First-principles data

compound, symmetry, theory, shear modulus G [GPa], E-modulus [GPa]
Ti4Be4Pb2Ba3O17, C2, r²SCAN, 63, 160
MgVO2 (magnesium vanadium oxide), P4/mmm, r2SCAN+U, 112, 277
YZr2B6 (yttrium zirconium boride), P6/mmm, r²SCAN, 212, 479
Rb6MnInO6 (rubidium manganese indium oxide), P-1, r2SCAN+U, 14, 38
Ca4SnTe5 (calcium tin telluride), P-3m1, r²SCAN, 25, 62
ZnBeSe2 (zinc beryllium selenide), P-4m2, r2SCAN+rVV10, 40, 102
KHf2V3O12 (potassium hafnium vanadium oxide), R-3c, r2SCAN+U, 38, 101
Ru2FeSi, Fm-3m, r²SCAN, 137, 352